Computed values

compound & space group & method & theoretical density [g/cc] & average distance from each atom to its closest neighbor [Å] & unit-cell parameter a [Å] & c lattice constant [Å] & mean bond length between the W site and its 3 nearest neighbours [Å] \\
\hline
rhombohedral TaW2C2 & R-3m, no. 166 & DFT (r2SCAN) & 15.90 & 2.145 & 3.056 & 22.18 & 2.127 \\